First-principles data

Calculations on the band of the C-H stretch of CH3 bonded to N (the 3rd highest in wavenumber of 3 such; 2 modes per cell) at the reacting site after the step N-H* + Hf(NEtMe)4 → N-Hf(NEtMe)3* + HNEtMe on AlN(10$\bar{1}$0) passivated with one NH$_2$ group on every outermost Al and one H atom on every outermost N (cell area 0.9 nm²) with rev-vdW-DF2 (remark: the product may have lower forms) yield a ⟨d⟩ of the stretching bonds of 1.116 Å.
With PBEsol + Kubo-Greenwood, we obtain for vacancies created by randomly removing Al atoms in CuAl (No. 12) (Al-site fraction 12%, overall site fraction 6.0/100, no phonons, direction-averaged) (remark: not checked against measurements) a residual resistivity ρ$_0$ of 39.8 μΩ-cm and a residual electrical resistivity normalized by defect concentration of 6.6 μΩ cm per % of sites.